EAM (force field) gives D022 titanium trialuminide (-1.5% biaxial strain in the (001) plane) (remark: doubtful: it relaxed to a cell whose proportions differ from the given one's by over 8%) a strain energy per atom of 3.948 meV/atom and a mean biaxial stress (tension positive) of -2.617 GPa.

DFT (r2SCAN) gives the Ta-Co compound TaCo in Pm3̄m, #221 (remark: not the ground state) a density of electronic states g(E) within roughly 0.2 eV on either side of the Fermi level of 0.297 states/eV per atom, a Fermi velocity averaged over the Fermi surface of 4.812 10⁵ m/s, a spin polarisation near the Fermi level of 33.36 % and a max. atomic spin moment ms of 1.669 μ_B.

optB86b-vdW predicts that Sn2PbSi5 in Pm (remark: doubtful: it includes the strain energy of another functional's geometry) has a formation energy of 0.22 eV atom⁻¹.

DFT-PBE gives CrMn2As3 in Pm a lattice parameter a of 5.565 angstrom, a unit cell dimension b of 3.446 angstrom, a c-axis lattice parameter of 18.27 angstrom and an angle between the a and c axes of the conventional cell of 90.10 deg.

MACE-MPA-0 (machine-learned potential) predicts that indium gallium aluminum phosphide (InGa₄AlP₆) in P3m1, #156 has a bulk modulus of 79 GPa.

DFT-PBEsol predicts that GaAlNAs in Pmc21 has a cell volume per atom of 16.0 Å^3/atom.

revTPSS gives Na3TaS4 in I-43m a calculated Eg^dir of 2.291 eV.

DFT-PBE gives chromium molybdenum nitride (CrMoN₂) in R3̄m, #166 (on the lattice of TiMoN2) a density of electronic states g(E) within roughly 0.2 eV on either side of the Fermi level of 0.590 states/eV per atom, a spin polarisation near the Fermi level of 35.86 % and a max. atomic spin moment ms of 2.661 μ_B.

DFT (r2SCAN) predicts that pyrophanite (manganese titanate) has a hole effective mass (harmonic mean over directions) of 2.715 m₀ and a max. atomic spin moment ms of 4.400 μ_B. Experiment gives it an ordered moment of 4.55 μB (I, for Mn, neutron diffraction).

DFT-PBE gives ordered Mg₀.₅Zn₀.₅O in R3m, #160 (-4.5% biaxial strain in the (0001) plane, other dimensions held) a minimum optical phonon frequency ω_min at the Γ point (imaginary modes negative) of 96.88 1/cm, an average high-frequency dielectric constant of 3.687 and a zero-frequency electronic refractive index (directional average) of 1.920.

DFT-PBE predicts that the Zr-W-Mn-Ni compound Zr₉WMn₃Ni in P6₃/mmc, #194 has a formation energy of -0.11 eV atom⁻¹.

PBEsol+D3 gives AlInPSb in P4̄m2, #115 (on the lattice of InAlAsSb) a calculated band-gap energy of 0.00 eV.

DFT (r2SCAN) gives ordered Zr₀.₂₅Ti₀.₇₅Si in Cmc2₁, #36 (+1.5% biaxial strain in the (100) plane) a lattice parameter a of 7.274 angstrom, a unit cell dimension b of 10.32 angstrom, a c-axis lattice parameter of 6.754 angstrom, a ρ of 4.548 g/cm3, an average nearest-neighbour interatomic distance of 2.506 angstrom and a smallest first-neighbour distance of zirconium of 2.657 angstrom.

DFT-PBE gives ReTaAs3 in Cm (+1% biaxial strain in the (100) plane) a calculated band-gap energy of 0.00 eV.

SevenNet-l3i5+D3(BJ) (machine-learned potential) gives HfO2 in Pca21 an energy relative to the P21/c phase of 18.87 meV/atom.

DFT-PBE predicts that ZnAg3 in Cmmm (on the lattice of AuAg3) has a calculated band-gap energy of 0.00 eV.